GGA-PBEsol run on Co3Mo (Pmmn, #59) finished: lowest Γ-point phonon frequency excluding acoustic modes (imaginary reported as negative) = 149.9 cm⁻¹
MGGAC run on BeCdSe4Zn2 (P-42m, #111) finished: hole effective mass (harmonic mean over directions) = 0.422 mₑ
HISS run on Y3CuZn2 (P4/mmm) finished: DOS within ~0.2 eV of E_F = 0.589 states/eV per atom
PET-MAD-S 1.6 (machine-learned potential) run on Ga3PdSc2 (P3m1, #156) finished: average volume per atom = 18.0 Å3/atom
r2SCAN+rVV10 run on Mo4SSe5Te2 (Pm) finished: average volume per atom = 21.5 Å3/atom
GGA-PBEsol run on Co5In (P-62m) finished: bulk modulus K = 185 GPa
GGA-PBEsol run on C2Y3 (P-3m1, #164) finished: out-of-plane (c-axis) ρλ product = 126.4 10⁻¹⁶ Ω m²
RPA@r2SCAN run on MoSi2Ti (Pmm2, #25) (remark: doubtful: it includes the strain energy of another functional's geometry) finished: formation energy per atom = -0.32 eV/atom